Calculated properties

compound & space group & system & functional & remark & result \\
\hline
NiSi(010) (clean surface, Pnma indexing, b = shortest axis) & - & C atom (bonded to O and Cr, and to Si and Ni of the surface) of intact adsorbed Cr(CO)6, surface coverage 0.89 nm⁻² & PBEsol ΔSCF on r²SCAN+rVV10 geometries & not checked against measurements; the thin slab distorts; the surface is metastable, as it has a lower form; at best metastable, as a reacted form is lower & core-level C 1s binding-energy shift (relative to C bonded to O and Cr in gaseous Cr(CO)6, after adding the adsorbate-free surface's work function) -4.19 eV \\
amorphous Ga-Zn oxide (Ga:Zn = 5:1) & - & Ga atom (bonded to 4 O; 3.61 Å from the defect) at interstitial H (charge -1; as a hydroxyl; nearest metals Zn at 2.5 Å, Ga at 2.5 Å, Ga at 2.5 Å, Ga at 2.6 Å and Ga at 2.8 Å) & HSE06 on r²SCAN geometries & such values missed their lab check; a learned potential made the glass; metals trap two of the electrons; includes a lasting rearrangement of the glass & quadrupole coupling C_Q of ⁷¹Ga -10.1 MHz \\
amorphous In-Zn oxide (In:Zn = 1:5) & - & O atom (neighbours Zn at 1.97 Å (which has 4 O), In at 2.07 Å (5 O), Zn at 2.08 Å (5 O)), defect-free, quenched sample 6, 1 eV broadening, energy scale calibrated to ZnO's measured peak & r²SCAN with a full core hole & not checked against measurements; a learned potential made the glass & peak cross-section of the O K-edge absorption (1st of 3 peaks) 0.93 Mb; peak cross-section of the O K-edge absorption (2nd of 3 peaks) 0.78 Mb; peak cross-section of the O K-edge absorption (3rd of 3 peaks) 0.36 Mb \\
Zn2SnO4 & P4122 & Be on Zn's site, on the 4a site with 6 O neighbours at a mean 2.13 Å & DD-RSH-CAM & - & lowest stable charge 0.00 e \\
a-InGaZnO (In:Ga:Zn = 2:3:1) & - & O atom (neighbours Ga at 1.84 Å (which has 4 O), Ga at 1.84 Å (5 O), In at 2.21 Å (6 O)), defect-free quenched configuration #2, spectral broadening 1 eV, measured ZnO peak used as the energy calibration standard & LAK with a full core hole on r²SCAN geometries & not checked against measurements; a learned potential made the glass & peak cross-section of the O K-edge absorption (1st of 3 peaks) 1.20 Mb; peak cross-section of the O K-edge absorption (2nd of 3 peaks) 0.80 Mb; peak cross-section of the O K-edge absorption (3rd of 3 peaks) 0.78 Mb \\
CoSi2 & Fm-3m & dissolved Re, rich limits set by the pure elements or spontaneous vacancies, ignoring other compounds & PBEsol on r²SCAN geometries & not checked against measurements & equilibrium activation energy of diffusion as an interstitial, from its most stable site (Co-rich) 3.26 eV; equilibrium activation energy of diffusion as an interstitial, from its most stable site (Si-rich) 2.99 eV \\
NiSi$_2$ & Fm$\bar{3}$m & tungsten atoms randomly occupying nickel lattice sites, 9% of Ni sites, equivalent to 2.9 per 100 total lattice sites & DFT (PBEsol) & - & root-mean-square displacement of the atoms from their lattice sites 0.13 Å; largest principal strain against the perfect crystal at equal volume (in any cell, uncertain by up to 2 points) 1.0 % \\
gas-phase dissociative electron attachment e⁻ + PCl2(NEt2) → PCl(NEt2) + Cl⁻ & - & - & CCSD(T)//ωB97X-D3(BJ) & not checked against measurements & thermochemical threshold energy at 0 K -0.04 eV \\
hydroxylated m-HfO$_2$($\bar{1}$11) surface (OH coverage: 2.3 nm⁻² terminal, 2.3 nm⁻² bridging) & - & band of the symmetric Al-C stretch of CH2 bonded to Al and C (mixed with the Hf-O stretch of OH bonded to Al and Hf; one mode per cell) at the reacting site after the step O-H* + AlEt3 → O-AlEt2* + C2H6, 1.3 nm² supercell & rev-vdW-DF2 & such values missed their lab check in r2SCAN+rVV10; the product may have lower forms & harmonic wavenumber 525 cm-1 \\
a-InGaZnO (In:Ga:Zn = 4:1:1) & - & In atom (bonded to 6 O; to 7 O without the defect; 2.52 Å from the defect) at an O vacancy (charge +2; the missing O was bonded to 4 In; nearest metals In at 2.2 Å, In at 2.4 Å, In at 2.5 Å, In at 2.7 Å and In at 3.6 Å) & r2SCAN meta-GGA & not checked against measurements; a learned potential made the glass; without the cell's charged background, about 0.2 eV higher per unit of positive charge; with the core hole its sign may differ & initial-state In 1s binding-energy shift (relative to its element's mean in the defect-free film) 0.11 eV; initial-state In 1s binding-energy shift (relative to the same atom without the defect) 0.24 eV \\
bilayer of a-Al$_2$O$_3$ on top of a-InGaZn$_4$O$_7$ & - & O atom (bonded to 1 H at 0.96 Å, 2 Zn at 1.96 to 2.07 Å and 1 In at 2.21 Å; bonded to the added H; 2.9 Å into the amorphous InGaZn4O7 from the interface) at Mg on Zn's site with added H (charge +1; 2.2 Å into the amorphous InGaZn4O7 from the interface) in a stack & HSE06 ΔSCF & atoms' shifts narrowly missed their lab check; one small model of the interface & core-level O 1s binding-energy shift (relative to the mean line inside the amorphous InGaZn4O7 without the defect) 1.84 eV \\
V_O defect in amorphous Ga-Zn oxide, Ga/Zn = 1/5 & - & Fermi level at the conduction band minimum (CBM), statistics over 28 possible electron trap sites & HISS & a learned potential made the glass; not checked against measurements & share of sites whose stable charge is +2 4 % \\
a-InZnO (In:Zn = 1:2) & - & O atom (bonded to 2 In and 2 Zn at 1.98 to 2.15 Å), pristine structure from quench run 6 & HSE06 on r²SCAN geometries & such values missed their lab check; a learned potential made the glass; the sign means little, as η is near 1 & quadrupole coupling C_Q of ¹⁷O -1.98 MHz \\
formation of Ta(CH$_3$CH(CH$_2$)CH$_3$)Br$_4$* and Al(CH$_3$CH(CH$_2$)CH$_3$)2Br* from TaBr$_4$* and Al(CH$_3$CH(CH$_2$)CH$_3$)3Br* on the Al-terminated (110) facet of Al$_3$Ta & - & - & r²SCAN+rVV10//rev-vdW-DF2 & this method puts whole depositions too far uphill & reaction energy (each species adsorbed separately) 0.32 eV \\
adsorbate-free Cu(100) & - & surface Cu atom (bonded to 8 Cu, and to N and Si of the adsorbate; level with the adsorbate-free surface's top heavy atom) beside reacted trisilylamine (split into H8NSi3 (on Cu) and H (on Cu)), surface coverage 0.99 nm⁻² & r²SCAN+rVV10 & other products may be lower & shortest bond length Cu-Cu 2.47 Å; longest bond length Cu-Cu 2.61 Å; bond length Cu-N (to the adsorbate) 2.24 Å; bond length Cu-Si (to the adsorbate) 2.48 Å \\
Ir(hfac)(CO)2 adsorbed on Ir(111) precovered with 5.0 O per nm² & - & 1.61 nm² cell, hfac: hexafluoroacetylacetonate & r²SCAN+rVV10//rev-vdW-DF2 & the same calculation in rev-vdW-DF2 missed its lab check on clean surfaces & adsorption energy (negative if bound) -3.07 eV; change in adsorption energy from the clean surface (positive if weaker) 0.55 eV \\
OH-terminated α-cristobalite SiO$_2$(101) with 4.9 OH nm⁻² as single silanols & - & reaction O-SiMe2Cl* + H2O → O-SiMe2(OH)* + HCl (co-reactant's ligand exchange; following O-H* + SiMe2Cl2 → O-SiMe2Cl* + HCl; the grafted Si is bonded to one O of the surface), 1.63 nm² surface cell & r²SCAN+rVV10 & not checked against measurements & adsorption energy before reaction (negative if bound) -0.75 eV; reaction energy (from the separated reactants to the separated products) -0.20 eV; reaction energy (from the separated reactants to the adsorbed products, before desorption) -0.69 eV; desorption energy of the gaseous product 0.49 eV \\
MgF$_2$ & P4$_2$/mnm & rutile-type, [001] shear of (110) planes, otherwise stress-free & DFT (PBEsol) & not checked against measurements & engineering shear strain at the peak stress 24.5 % \\
homogeneous gas reaction in which RhCl(CO)$_2$ oxidatively adds HF to afford RhHClF(CO)$_2$ & - & - & transition-state theory with Eckart tunneling on PW6B95-D3(BJ)//ωB97X-D3(BJ) & the same calculation in ωB97M-V missed its lab check on rates; may be far slower at low pressure & log10 of the rate constant in cm³ molecule⁻¹ s⁻¹ (100 °C, high-pressure limit) -21.9; log10 of the rate constant in cm³ molecule⁻¹ s⁻¹ (200 °C, high-pressure limit) -20.0; log10 of the rate constant in cm³ molecule⁻¹ s⁻¹ (300 °C, high-pressure limit) -18.8; log10 of the rate constant in cm³ molecule⁻¹ s⁻¹ (400 °C, high-pressure limit) -17.8 \\
the reaction 5 Ti(CH3)2Cp2(g) + 12 SiHCl3(g) → Ti5Si3(s) + 9 SiCl4(g) + 10 CpH(g) + 5 C2H4(g) + 6 H2(g) & - & - & r²SCAN+rVV10//rev-vdW-DF2 & this method missed its lab check, putting depositions too far uphill & electronic reaction energy 10.34 eV; reaction free energy with each gas at 1 bar (200 °C) 1.41 eV; reaction free energy with each gas at 1 bar (300 °C) -0.29 eV; reaction free energy with each gas at 1 bar (400 °C) -1.94 eV \\
hydroxylated anatase TiO$_2$(001) at a terminal OH coverage of 4.7 nm⁻² & - & Cl atom (bonded to Si) of intact adsorbed SiHCl3, surface coverage 0.78 nm⁻² & PBEsol ΔSCF on r²SCAN+rVV10 geometries & not checked against measurements; the real surface's full reconstruction is left out & core-level Cl 2p3/2 binding-energy shift (relative to Cl bonded to Si in gaseous SiHCl3) -1.52 eV \\
corundum-type Ga$_2$O$_3$ & - & iron substituting for gallium (FeGa), charge state +2, 3 unpaired electrons, free-carrier scattering neglected, defect concentration 1 × 10²⁰ cm⁻³ & PBEsol (partly with r²SCAN force constants) + T-matrix and Boltzmann transport & the same calculation in r2SCAN missed its lab check on dopants that give free carriers; the defect's scattering is probably a little low; leaves out scattering by the defect's spin or reorientation & lattice thermal conductivity at 300 K (perpendicular to c) 13.6 W/(m K); lattice thermal conductivity at 300 K (along c) 14.2 W/(m K) \\
MgO & Fm-3m & Na on Mg's site next to Na on Mg's site, charge -1, spin 1/2, about C2v symmetry, nucleus: Mg with 6 O at 2.07 to 2.19 Å, 4.49 Å from the atom with the most spin, mean of 2 alike & PBEsol on HSE06 geometries & HSE06, which gave the structure, may spread the hole too far & quadrupole coupling eQVzz/h of ²⁵Mg 2.70 MHz; net spin on the atom (in its Voronoi cell) 0.001 electrons \\
protolytic elimination of HF from Zr(NH$_2$)$_2$F$_2$ + NH$_3$ to form Zr(NH$_2$)$_3$F in the gas phase & - & - & ωB97X-D3(BJ) & - & reaction entropy at 298 K and 1 bar -9.7 J/(mol K); zero-point contribution to the reaction enthalpy -6.0 kJ/mol \\
gaseous In(C5Me5)Me2 & - & name: dimethyl(pentamethylcyclopentadienyl)indium & G0W0@ωB97X-D3(BJ)//ωB97X-D3(BJ) & - & binding energy of occupied level 1 (counted from the highest, with levels of like energy grouped) 7.3 eV \\
cubic BN & - & iron substituting for boron (FeB), charge state -1, 4 unpaired electrons, free-carrier scattering neglected, defect concentration 1 × 10²⁰ cm⁻³ & r²SCAN + T-matrix and Boltzmann transport & this method missed its lab check on dopants that give free carriers; the defect's scattering is probably a little low; leaves out scattering by the defect's spin or reorientation & lattice thermal conductivity at 200 K 500 W/(m K); lattice thermal conductivity at 400 K 292 W/(m K); lattice thermal conductivity at 600 K 247 W/(m K) \\
the reaction SiH2Cl2* → SiHCl2* + H* on Si-terminated MnP-type RhSi(011) (axes b < a < c) precovered with 4.4 CH2CHCH2 per nm² & - & 1.58 nm² cell & harmonic transition-state theory on RPBE//rev-vdW-DF2 & the layer rearranges into a higher form than its reference, and a lower one may exist; DFT didn't follow the whole path; the reactant is unbound in this method, so this means little & log10 of the forward rate constant in s⁻¹ (200 °C) -13.1; log10 of the forward rate constant in s⁻¹ (300 °C) -8.8; log10 of the forward rate constant in s⁻¹ (400 °C) -5.8 \\
protolytic elimination of CH$_4$ from Pt(CH$_3$)$_2$(CO)$_2$ + HCOOH to form Pt(HCOO)(CH$_3$)(CO)$_2$ in the gas phase & - & - & r²SCAN-D4//ωB97X-D3(BJ) & the same calculation in ωB97M-V missed its lab check on transition metals' reaction enthalpies & reaction enthalpy at 298 K -74.3 kJ/mol \\
Nb_Ge-doped rutile-type GeO$_2$ (P42/mnm) at 4.17% Ge-site occupancy (1.5×10^21 cm^-3) & - & periodic neutral impurities, r2SCAN lattice of the undoped host, spin-orbit coupling neglected & HSE06 on r²SCAN geometries & not checked against measurements & dopant scattering potential for electrons (rms matrix element times cell volume, between states 0.73 Å⁻¹ apart and 1.54 eV from the band edge) 26 eV Å³ \\
the reaction Si2H6* → SiH3SiH2* + H* on Ru/Si-terminated CsCl-type RuSi(110) precovered with 6.2 CO per nm² & - & 0.97 nm² cell & RPBE//rev-vdW-DF2 & the saddle has no imaginary mode on a rigid slab; it binds differently on the clean surface; the top lies below the separated reactants or products & energy of the transition state less that on the clean surface, both relative to the gas 1.78 eV \\
alpha-Al$_2$O$_3$ & R$\bar{3}$c & pair made of hafnium substituting for aluminum and an aluminum vacancy defect (HfAl–VAl), charge +2, spin 2, about C1 symmetry, nucleus: O with 3 Al at 1.88 to 1.97 Å, with the most spin & HSE06 hybrid DFT & the ground state is unsure & principal ¹⁷O hyperfine value (smallest in size) 17.0 MHz; principal ¹⁷O hyperfine value (middle in size) 18.1 MHz; principal ¹⁷O hyperfine value (largest in size) -75.1 MHz; core-polarization part of the isotropic ¹⁷O hyperfine coupling 26.4 MHz \\
layered hexagonal (held flat) AlN with Ca on 8.33% of the cation sites and Hf on 8.33% of the cation sites & - & clamped to the wurtzite phase's (0001) plane at +3% biaxial strain, one quasi-random Al40Ca4Hf4N48 cell & DFT (PBEsol) & not checked against measurements & energy relative to the wurtzite film 143.1 meV per formula unit \\